Calculated properties

* Pt3 Rh1 Te8 (R-3m): r2SCAN+rVV10 average Pt Bader charge -0.44 e, average Rh Bader charge -0.18 e, average Te Bader charge 0.19 e
* Al2 Pt1 Zr6 (P-62m): r²SCAN average Zr Bader charge 0.90 e, average Pt Bader charge -2.46 e, average Al Bader charge -1.46 e